Computed values

Be<sub>5</sub>Si<sub>2</sub>N<sub>6</sub> (C2/c, #15); r2SCAN with the gap of HSE06, with independent particles; maximum principal long-wavelength index of refraction 2.06; Wemple–DiDomenico oscillator energy 11.2 eV
Nb<sub>2</sub>TaLiHO<sub>3</sub> (P4/mmm, #123); r2SCAN; maximum local magnetic moment 0.22 μ_B; magnetization 0.00 T; abs((N_↑ − N_↓)/(N_↑ + N_↓)) at E<sub>F</sub> 0.00 %; energy change from FM to the most stable non-FM ordering -4 meV per magnetic atom
ZnLiKSbP(1 0 0) surface (P4/nmm, #129); r2SCAN+rVV10; surface energy γ 0.44 J m⁻²
BiInS3 (P21/m); r2SCAN+rVV10; magnetic moment 0.00 μB per atom
As1 Na1 O7 P2 (P1); HSE06; theoretical electronic band gap 5.89 eV
Ga<sub>3</sub>Zn (Pm-3m, #221); r2SCAN; volume per atom 16.9 Å³/atom
orthorhombic YF3 (Pnma); HSE06+D3; ΔH<sub>f</sub> -4.38 eV atom⁻¹ [lab value: formation enthalpy = -1718.8 kJ/mol (298 K)]
AgHg3 (Pm-3m); r2SCAN; magnetic moment 0.00 μB per atom
Ir<sub>3</sub>ScB (Pm-3m, #221); r2SCAN; width of the hyperbolic energy window 0.00 eV; chroma √(a*² + b*²) 9; lightness L* 74; a* value -2; yellowness (b*) -8; lowest of the three principal plasma energies 4.05 eV
RaGe<sub>2</sub>Te<sub>3</sub>Se<sub>2</sub> (Fd-3m, #227); r2SCAN+rVV10; volume per atom 33.4 Å³/atom
Ga<sub>3</sub>Ta<sub>5</sub>C(11-20) surface (P6<sub>3</sub>/mcm, #193); r2SCAN; vacuum work function 4.73 eV
Al<sub>7</sub>CuLiO<sub>14</sub>H<sub>5</sub> (R3m, #160); r2SCAN, of the electrons alone, at long wavelengths; birefringence 0.028; refractive index (RI) 1.811
TaCuAg<sub>2</sub>Te<sub>4</sub> (P-42m, #111), temperature: 300; r2SCAN; r2SCAN Boltzmann-transport lattice thermal conductivity κ<sub>l</sub> along the best-conducting direction at 300 K 3.20 W/(m·K); average lattice thermal conductivity κ<sub>L</sub> at 300 K without isotope scattering (Boltzmann transport equation, r2SCAN) 2.65 W/(m·K); Γ<sub>4ph</sub>/Γ<sub>total</sub> of heat-carrying phonons at 300 K (r2SCAN, BTE) 16.7 %; mean free path above which phonons carry half of the heat at 300 K (Boltzmann transport, r²SCAN) 115.1 nm; lattice contribution to the thermal conductivity along a at 300 K (Boltzmann transport, r2SCAN functional) 2.35 W/(m·K); lattice contribution to the thermal conductivity along b at 300 K (Boltzmann transport, r2SCAN meta-GGA) 2.35 W/(m·K)
Sn<sub>2</sub>Ag<sub>3</sub>Cu<sub>3</sub> (P-6m2, #187); r2SCAN; magnetic moment 0.00 μB per atom
Ti<sub>2</sub>GaLiO<sub>6</sub> (P-31m, #162); r2SCAN, of the electrons alone, at long wavelengths; birefringence 0.315; refractive index (RI) 2.333
ordered Zr<sub>0.75</sub>Ti<sub>0.25</sub>O<sub>2</sub> (P2<sub>1</sub>, #4); DD-r2SCANH with spin-orbit coupling; theoretical electronic band gap 4.50 eV